Simulation summary

crystal	symmetry	system	theory	remark	result
Nb3B4	Immm, no. 71	+2% biaxial strain in the (100) plane, other dimensions held	PET-OMat-S (machine-learned potential)	-	E_strain 15.43 meV per atom; mean in-plane stress (negative in compression) 11.22 GPa
Ir12Co2Ni	I4/m, no. 87	+1.6% biaxial strain in the (001) plane	MACE-MPA-0 (machine-learned potential)	-	E_strain 11.86 meV per atom; mean in-plane stress (negative in compression) 8.314 GPa
BaNiO3 (barium nickelate)	P6_3mc, no. 186	+1% biaxial strain in the (10-10) plane	PET-OMat-S (machine-learned potential)	doubtful	E_strain 1.624 meV per atom; mean in-plane stress (negative in compression) 1.780 GPa
ordered Ga0.25Al0.75P	Pmm2, no. 25	+1.5% biaxial strain in the (100) plane, other dimensions held	GAM	-	E_strain 5.507 meV per atom; mean in-plane stress (negative in compression) 2.915 GPa
Al5As4Sb	I-4	+1.5% uniaxial strain along [001]	PET-MAD-S 1.6 (machine-learned potential)	-	E_strain 1.209 meV per atom; applied uniaxial stress (σ > 0 for tension) 1.057 GPa
ordered Ga0.5Al0.5Se	I4/mcm, no. 140	+1.5% biaxial strain in the (001) plane	r2SCAN	-	E_strain 1.704 meV per atom; mean in-plane stress (negative in compression) 0.878 GPa
Pt2Cu3Al5	P4/mmm	+2.4% uniaxial strain along [110]	MACE-MPA-0 (machine-learned potential)	-	E_strain 2.509 meV per atom; applied uniaxial stress (σ > 0 for tension) 2.377 GPa
NiAl2	C2/m, no. 12	+1.5% biaxial strain in the (100) plane	PET-MAD-S 1.6 (machine-learned potential)	-	E_strain 4.429 meV per atom; mean in-plane stress (negative in compression) 3.385 GPa